[a photodiode's simulation (drift-diffusion, with HSE06's gap and AMSET on r²SCAN's bands)] CuZn2InS4 (I-4), wavelength: 405, thickness: 500, diameter: 20, bias: 1.2, gap: HSE06, bands: semilocal: quantum efficiency η at λ = 405 nm = 96 %, J_sat = 5288.1 A/cm²